First-principles data

## AgNiAu3Sn [R3m]
DFT (PBEsol) results
mean density of states in a window of roughly ±0.4 eV centred on E_F: 0.495 states/eV per atom
ω_max(Γ) of the simulation cell: 268.4 cm⁻¹